Simulation summary

| Formula | Symmetry | Method | Remark | Alloy formation enthalpy from the Pmn21 parent compounds SnGeSe2 and SnGeTe2 [meV per atom] |
|---|---|---|---|---|
| ordered Sn0.5Ge0.5Te0.5Se0.5 | Pm | PET-MAD-S 1.6 (machine-learned potential) | doubtful: it includes the strain energy of another functional's geometry | 14.27 |